Task: estimate the r2SCAN meta-GGA result for Mn2Fe5Co (space group I4/mmm).
Answer: electronic density of states near the Fermi level (within about 0.4 eV) 0.797 states/eV per atom, electron spin polarization in an energy window around EF -61.87 % and maximum spin magnetic moment on a single atom 3.349 Bohr magnetons

Task: estimate the PBE0-1/3+SOC result for a neutral Ca-on-Ge antisite in Ca2GeP2 (space group Cmc21) (30-atom cell).
Answer: calculated widest band gap in the vicinity of the Fermi level 1.812 eV and calculated E_gap (HOMO-LUMO) 1.812 eV